Compound & Space group & Case & Method & Remark & Result \\
\hline
Mn3Co3Pt2 & P4mm & +1% biaxial strain in the (001) plane & MACE-MPA-0 (machine-learned potential) & not the ground state & energy relative to the unstrained cell 1.449 meV/atom; mean in-plane stress, positive in tension 1.736 GPa \\
orthorhombic HgZnMgTe3 & No. 44 & -2% biaxial strain in the (001) plane & PBE0@PBE & - & calculated smallest direct gap 2.139 eV \\
rhombohedral SnTi2MnO6 & No. 146 & +1% biaxial strain in the (0001) plane & DFT-PBE & - & net moment 0.50 μB/atom \\
ordered InSe0.5S0.5 & - & ultrathin sheet, +2.4% biaxial strain in its plane & PET-OMat-S (machine-learned potential) & - & lowest optical phonon at the zone centre (negative if imaginary) 39.39 cm⁻¹ \\